Computed values

Task: estimate the HSE06 result for the Beᵢ-P_N associate in GaN (charge +1, spin 1/2, about Cs symmetry, nucleus: Ga with 4 N at 1.93 to 2.02 Å, 3.74 Å from the atom with the most spin, mean of 2 alike) (remark: this charge is never the stable one).
Answer: ⁶⁹Ga quadrupolar coupling constant CQ 23.6 MHz, quadrupolar asymmetry parameter ηQ 0.29, local spin population from Voronoi analysis 0.010 electrons, local s-channel spin population (PAW-sphere projection) 0.003 electrons, p-orbital spin population in the atom's PAW sphere 0.003 electrons and atomic d spin population ρd (PAW sphere) 0.001 electrons

Q: What does PBEsol on HSE06 geometries give for the Oᵢ-Hf_Ga associate in β-Ga₂O₃ (charge 0, spin 1/2, on the Ga site with 6 O at a mean 2.00 Å, about C1 symmetry, nucleus: Ga with 6 O at 1.86 to 2.19 Å, 3.34 Å from the atom with the most spin) (remark: this charge is never the stable one)?
A: The ⁶⁹Ga quadrupolar coupling constant CQ is -24.3 MHz and the local spin population from Voronoi analysis is -0.001 electrons.